First-principles data

TiWMoAl9 in Fmm2, Zn substituting for Al (next to 8 Al, 1 Mo, 1 Ti and 2 W), 1 in 27; DFT (PBEsol); substitution energy E_sub -0.08 eV
ordered InP0.5Sb0.5 in No. 122; r2SCAN meta-GGA; second-order elastic constant C33 78.14 GPa; second-order elastic constant C44 37.42 GPa; isotropic Poisson ratio (VRH) 0.280; hardness (Vickers, empirical estimate) 4.233 GPa; aggregate compressional wave velocity VP 4.173 km/s; polycrystalline transverse sound velocity 2.305 km/s